Calculated properties

Crystal; Space group; System; Method; Remark; WF [eV]
(001)-oriented SnNi2As surface; Pmmn; 6.5 Å film; DFT-r2SCAN; -; 3.91
Cu3NiPt2; -; (001) film, about 11 Å thick (on the ordered crystal's own axes), with Ru for the outermost Cu; DFT-HSE06; doubtful; 5.17